Simulation summary

crystal  symmetry  case  functional  remark  defect formation enthalpy ΔH_f [eV]
Zr4InC2Se  #187  neutral In-on-Se antisite defect, 32-atom cell, from the pure elements  r²SCAN+SOC  -  4.04
Ta7Mo  #166  neutral Ta-on-Mo antisite defect, 32-atom cell, Mo-rich  hybrid DFT (HSE06)  doubtful: it includes the strain energy of another functional's geometry  0.39
SrB2PbO6  #148  neutral O vacancy defect, 40-atom cell, from the pure elements  DFT (PBEsol)  -  3.13
La3Ti4O12  #38  neutral O vacancy defect (site 4 of 5), 38-atom cell, from the pure elements  DFT (r2SCAN)  -  6.46
HfTaFe4  #164  neutral Fe vacancy defect (site 3 of 3), 36-atom cell, from the pure elements  PET-OMat-S (machine-learned potential)  -  2.22
InGa2Al4P7  #44  neutral P vacancy defect (site 6 of 7), 28-atom cell, from the pure elements  DFT (r2SCAN)  -  3.46
Sr4Pt3Ga  #25  neutral Sr vacancy defect (next to 2 Ga and 5 Pt), 32-atom cell, from the pure elements  BLYP  doubtful: it includes the strain energy of another functional's geometry  1.67
SrRuAlO6  #149  neutral O vacancy defect, 27-atom cell, from the pure elements  MACE-MPA-0 (machine-learned potential)  -  0.43